First-principles data

GGA-PBEsol predicts that PtSiS(100) surface (Pca21, No. 29) (slab thickness = 8.6 Å) has an electron affinity of 4.8 eV.